crystal & space group & case & method & remark & result \\
\hline
wurtzite GaN & P6_3mc & complex formed by a N-site vacancy and P incorporated on the N sublattice, charge 0, spin 1/2, about Cs symmetry, nucleus: Ga with 3 N at 1.96 to 1.97 Å and 1 Ga at 2.65 Å, 3.2 Å from the atom with the most spin & HSE & the isotropic part lacks core polarization & principal ⁶⁹Ga hyperfine value (smallest in size) 473 MHz; principal ⁶⁹Ga hyperfine value (middle in size) 476 MHz; principal ⁶⁹Ga hyperfine value (largest in size) 558 MHz \\
amorphous Ga2O3 & - & O atom (bonded to 3 Ga at 1.82 to 1.95 Å) (the higher in coupling of 2 such), quenched sample no. 2, free of defects & r²SCAN & such values missed their lab check; a learned potential made the glass & quadrupole coupling C_Q of ¹⁷O 5.81 MHz; field-gradient asymmetry η 0.31 \\
the reaction SiHCl3* → SiCl3* + H* on Si-terminated NbSi2(10-12) & - & - & optB88-vdW//rev-vdW-DF2 & not checked against measurements & reaction energy (each species adsorbed separately) -0.79 eV \\
quartz (SiO2) & P3_221 & Ag interstitial, total spin moment of 0 μB in the +1 charge state and 1 μB in the 0 charge state & r²SCAN & one charge is never the lowest (negative U); this method missed its lab check & transition level above valence band (+1/0) 5.18 eV; transition level below conduction band (+1/0) 1.43 eV \\
C2H4* → CH2CH* + H* on Rh(111) already carrying 4.0 × 10¹⁴ CH/cm² & - & 1.01 nm² of surface per periodic cell & harmonic transition-state theory on rev-vdW-DF2 & this method missed its lab check on clean surfaces' barriers & log10 of the forward rate constant in s⁻¹ (200 °C) 10.1; log10 of the forward rate constant in s⁻¹ (300 °C) 10.5; log10 of the forward rate constant in s⁻¹ (400 °C) 10.7; log10 of the backward rate constant in s⁻¹ (300 °C, per site at unit coverages) 9.0 \\
diamond-cubic Ge & Fd-3m & Cu on Ge's site, net spin 1 μB at charge -2 and 0 μB at charge -3 & HSE & - & mass-weighted displacement ΔQ between the charge states (-2/-3) 2.34 amu^½ Å; largest displacement of an atom between the charge states (-2/-3) 0.09 Å \\
a single Ti adatom on θ-TaN(0001), with a full layer of NH in the places of the next N & - & including any reaction with the surface & GGA-PBEsol & the same calculation in r2SCAN+rVV10 missed its lab check; it reacts with the surface, and a lower structure may well be missing; an idealized termination & binding energy against the free atom (positive if bound) 7.15 eV \\
bare Mo(110) & - & C atom (in C12H11Mo; bonded to H, 2 C and Mo, and to Mo of the surface; C-C 1.43 to 1.47 Å, C-Mo 2.47 Å, C-surface Mo 2.70 Å) of reacted Mo(C6H6)2 (split into C12H11Mo (on Mo) and H (on Mo)), coverage 0.89 per nm² & RPBE ΔSCF on r2SCAN+rVV10 geometries & its lab check passed, but had no case like this; other products may be lower & core-level C 1s binding energy (from the Fermi level, calibrated to one measured line) 284.26 eV \\
cubic C & Fd-3m & substitutional W dopant, defect conc. 1E20/cm³, zero charge, 2 unpaired e⁻ & HSE06 (partly with r2SCAN force constants) + T-matrix and Boltzmann transport & the same calculation in r2SCAN missed its lab check; leaves out scattering by the defect's spin or reorientation; from a small supercell, whose images affect the defect strongly & mean phonon-defect scattering rate from the force-constant change alone (4 THz) 0.61 ns⁻¹; mean phonon-defect scattering rate from the force-constant change alone (6 THz) 3.5 ns⁻¹; mean phonon-defect scattering rate from the force-constant change alone (8 THz) 14 ns⁻¹; mean phonon-defect scattering rate from the force-constant change alone (12 THz) 310 ns⁻¹; mean phonon-defect scattering rate from the force-constant change alone (16 THz) 190 ns⁻¹; mean phonon-defect scattering rate from the force-constant change alone (24 THz) 120 ns⁻¹ \\
otherwise H-saturated 4H-SiC(000-1) & - & reaction SiH2(g) + CH3* → CH2(SiH3)* (insertion in a surface bond) at a surface C atom, adjacent C-H group, surface supercell of 0.98 nm² & transition-state theory on rev-vdW-DF2//r2SCAN+rVV10 & not checked against measurements & log10 of the rate constant of crossing the barrier in s⁻¹ (from the adsorbed state, 1100 °C) 10.0; log10 of the rate constant of crossing the barrier in s⁻¹ (from the adsorbed state, 1350 °C) 10.4 \\
trifluoroacetylacetone (enol) adsorbed on Si(100)-(2×1), with one Cl on each dimer atom & - & adsorbed as the whole molecule, 0.85 per square nanometre & ωB97M-V//r2SCAN+rVV10 & not checked against measurements & adsorption energy (negative if bound) -0.43 eV \\
gaseous IrCl3⁻ & - & doublet, anion of: iridium trichloride & ωB97X-D3(BJ) & a ground state's spin is unsure & harmonic wavenumber (mode 1 of 6 in ascending order) 66 cm-1; harmonic wavenumber (mode 2 of 6 in ascending order) 100 cm-1; harmonic wavenumber (mode 3 of 6 in ascending order) 129 cm-1; harmonic wavenumber (mode 4 of 6 in ascending order) 343 cm-1; harmonic wavenumber (mode 5 of 6 in ascending order) 345 cm-1; harmonic wavenumber (mode 6 of 6 in ascending order) 390 cm-1 \\
amorphous oxide with a metal composition of In:Ga:Zn = 1:2:1 & - & Zn atom (neighbours O at 1.87, 1.92, 2.08 and 2.44 Å; nearest metal Ga at 3.10 Å; 2.49 Å from the defect) at an O vacancy (charge +2; the missing O was bonded to 1 In, 2 Ga and 1 Zn; nearest metals Ga at 2.4 Å, Zn at 2.5 Å, In at 2.5 Å, Ga at 2.8 Å and Ga at 3.6 Å) & r²SCAN & such values missed their lab check; a learned potential made the glass; the sign means little, as η is near 1 & quadrupole coupling C_Q of ⁶⁷Zn -37.5 MHz; field-gradient asymmetry η 0.98 \\
Cl-covered Si(001)-2×1 & - & reaction GeH2(g) + Cl* → GeH2Cl* (insertion in a surface bond) at a surface Ge atom next to Ge, 2.36 nm² cell & transition-state theory on rev-vdW-DF2//r2SCAN+rVV10 & not checked against measurements; a barrierless path may exist & log10 of the rate of crossing the barrier in s⁻¹ (from the gas at 1 Torr, per free site, 400 °C) 4.3; log10 of the rate of crossing the barrier in s⁻¹ (from the gas at 1 Torr, per free site, 600 °C) 3.7; log10 of the rate of crossing the barrier in s⁻¹ (from the gas at 1 Torr, per free site, 800 °C) 3.3; log10 of the rate of crossing the barrier in s⁻¹ (from the gas at 1 Torr, per free site, 1000 °C) 3.1 \\
wurtzite Zn0.67Mg0.33O with uncompensated vacancies on 4.17% of the O sites & - & stress-free, one quasi-random Zn32Mg16O46 cell, single domain & HSE & not checked against measurements & piezoelectric constant e33 1.23 C/m²; piezoelectric constant e31 -0.51 C/m²; piezoelectric constant e15 -0.35 C/m²; piezoelectric constant e31,f of a clamped film -1.11 C/m² \\
single Ta vacancy on Si-terminated Ta2Si(211) (CuAl2 type) & - & without surface reconstruction & r²SCAN & not checked against measurements; may include the magnetism of the slab's underside; uses lower magnetic states in which it wasn't relaxed; another, rearranged cut of this plane is lower; this ideal face wouldn't be stable in equilibrium & Vineyard attempt frequency (along [-111]) 28 THz; magnitude of the saddle's imaginary frequency (along [-111]) 2.2 THz \\